With r²SCAN+U+rVV10, we obtain for a (0001) slab of Cr9Si2O15(CH3)2(BO3) (P-3) an ionisation energy of 7.06 eV.
Calculations on the Li4Ca3Ge2N6(2 0 -1) surface (C2/m) with r²SCAN+rVV10 yield an ionisation energy of 3.68 eV.
With r2SCAN, we obtain for the Zr3ReN6(1 1 0) surface (Cmc21) an ionisation energy of 3.65 eV.
Calculations on the (100) surface of SiTeS (P21/c) with r²SCAN+rVV10 yield an ionisation energy of 5.52 eV.
Calculations on the Mg3B2N4(1 1 4) surface (Ccce) with r2SCAN yield an ionisation energy of 3.39 eV.
Calculations on the (110) surface of AlBN2 (Pna21) with r2SCAN yield an ionisation energy of 6.56 eV.
With r2SCAN, we obtain for the (112) surface of AlF4 (I41/amd) an ionisation energy of 10.12 eV.
Calculations on the (116) surface of Mg3Se2S (I-4m2) with r²SCAN+rVV10 yield an ionisation energy of 6.41 eV.